First-principles data

As3 La2 Pd4 Te1 (P4̄m2, no. 115) by r2SCAN => calculated SOC-corrected band gap 0.00 eV